Computed values

bare α-Al2O3(0001), surface Al atom (bonded to H and 3 O; 0.5 Å above the adsorbate-free surface's top heavy atom) beside reacted SiH3(NiPr2) (split into C6H16NSi (on Al and O) and H (on Al)), coverage 0.73 per nm² by HSE06 ΔSCF on r2SCAN+rVV10 geometries (remark: its lab check passed, but had no case like this; other products may be lower) => ΔE_B(Al 2p3/2) relative to the substrate line -1.21 eV